First-principles data

| compound | symmetry | system | functional | result |
|---|---|---|---|---|
| Al3S4 | P-43m | - | HSE06 | density of states within about 0.2 eV of the Fermi level 0.284 states/eV per atom |
| Ti4MoCu3 | No. 123 | [100] axis strained uniaxially by -2.4% | PBEsol | density of states within about 0.2 eV of the Fermi level 1.023 states/eV per atom; spin polarisation near the Fermi level -0.14 %; largest spin moment on one atom 0.548 μB; energy relative to the unstrained cell 2.674 meV/atom; uniaxial stress, positive in tension -2.305 GPa |
| VGe2 | I4/mmm | - | OFR2 | density of states within about 0.2 eV of the Fermi level 0.424 states/eV per atom; mean Fermi velocity 4.956 10⁵ m/s; energy relative to the Fddd structure 6.860 meV/atom |
| NbIrGa5 | No. 123 | under 15 GPa | LAK | density of states within about 0.2 eV of the Fermi level 0.398 states/eV per atom |